Calculated properties

LAK on r²SCAN geometries run on amorphous-phase InGaZnO₄, O atom (bonded to 1 In, 1 Ga and 1 Zn; 2.87 Å from the defect) at an O vacancy holding two H (charge 0; as two H on metals; the missing O was bonded to 2 In, 1 Ga and 1 Zn; nearest metals In at 2.1 Å, Zn at 2.2 Å, Ga at 2.3 Å, In at 2.6 Å and Zn at 3.0 Å) (remark: such values missed their lab check; a learned potential made the glass) finished: ¹⁷O quadrupole coupling C_Q (eQV_zz/h) = 4.86 MHz